Calculated properties

Within r²SCAN, AgAuCdSiS4 (I-4) is found to have a volume per atom of 22.0 Å3/atom.
Ca3Cr2O7 (I4/mmm) was studied in HSE (remark: not the ground state; doubtful: it includes the strain energy of another functional's geometry), where its ΔHf equals -2.49 eV/atom.
LaPd2GeSb (P4/nmm) was studied in MACE-MPA-0 (machine-learned potential), where its bulk modulus B0 equals 93 GPa.
Within GW (G0W0@HSE06), Ba2AgLiTe2F2 (P-4m2) is found to have a calculated band-gap energy of 3.52 eV.